compound & space group & case & method & remark & surface energy σ [J/m2] & experiment \\
\hline
TiWN & P3m1 & (11-20) surface, 6.0 Å film & DFT (PBE) & - & 2.6 & - \\
ordered Hf₀.₅Ti₀.₅O₂ & Pmn2₁, orthorhombic & (1 0 0) surface plane, 7.8 Å slab & DFT (PBEsol) & - & 0.5 & - \\
RuFe₂ intermetallic & Fmmm, orthorhombic & (0 0 1) surface plane, 12.4 Å slab & SevenNet-0 (machine-learned potential) & - & 2.0 & - \\
NiCu₅ intermetallic & C2/m, monoclinic & (0 1 0) surface plane, 11.3 Å slab & SevenNet-0 (machine-learned potential) & - & 1.5 & - \\
alpha-quartz silicon(IV) oxide & P3₂21, trigonal & (0001) surface plane, 7.3 Å slab & DFT (PBEsol) & - & 2.4 & SiO2 (quartz, P3121): mean surface energy = 0.78 J/m² (powder) \\
Na2CoRuO4 & C2/m & (010) surface, 6.1 Å film & DFT (PBEsol) & doubtful: it includes the strain energy of another functional's geometry & 1.4 & - \\
ordered Mg₀.₂₅Zn₀.₇₅S₀.₅Se₀.₅ & P3m1, trigonal & (112̄0) surface plane, 3.9 Å slab & DFT (PBEsol) & - & 0.3 & - \\
hafnium niobium carbide (HfNbC₂) & Pmmn, orthorhombic & (0 1 0) surface plane, 6.9 Å slab & WC & doubtful: it includes the strain energy of another functional's geometry & 1.9 & - \\
TiW₄ intermetallic & C2/m, monoclinic & (1 0 0) surface plane, 6.4 Å slab & DFT (PBE) & doubtful: it includes the strain energy of another functional's geometry & 3.5 & - \\
PdAuSn₈ intermetallic & C222, orthorhombic & (0 1 0) surface plane, 17.7 Å slab & MACE-MPA-0 (machine-learned potential) & - & 0.3 & - \\
Hf2TaC3 & Immm & (010) surface, 9.1 Å film & PET-OMAD-S (machine-learned potential) & - & 1.9 & - \\
AlB2-type VB2 & P6/mmm & (11-20) surface, 7.5 Å film & MACE-MPA-0 (machine-learned potential) & - & 3.4 & - \\